DFT results

fluorinated m-HfO₂(1̄11) slab with 18.3 F atoms per nm² of surface, surface Hf atom (bonded to 4 F and 4 O; 2.2 Å below the adsorbate-free surface's top heavy atom) beside intact adsorbed RuO4, areal coverage of 0.76 per square nanometer / HSE06 ΔSCF on r2SCAN+rVV10 geometries (remark: its lab check passed, but had no case like this; the surface is metastable, as it has a lower form; its calibration, in a metal, may not carry over; a bond of the surface opens; less sure for a transition metal in a compound) / core-level Hf 4f7/2 binding energy (from the vacuum level of the adsorbate-free surface, calibrated to one measured line): 24.96 eV